HfO2 (Pca21), C on O's site next to N on O's site, charge 0, spin 1/2, on the O site with 4 Hf at a mean 2.18 Å and the O site with 4 Hf at a mean 2.18 Å, about C1 symmetry, nucleus: Hf with 6 O at 2.07 to 2.22 Å and 1 C at 2.37 Å, 2.37 Å from the atom with the most spin / r2SCAN on HSE06 geometries (remark: the electron may be partly the host's own; the isotropic part lacks core polarization) / isotropic hyperfine coupling constant of ¹⁷⁷Hf 64.6 MHz / ¹⁷⁷Hf anisotropic hyperfine parameter b (A∥ = a + 2b) 5.36 MHz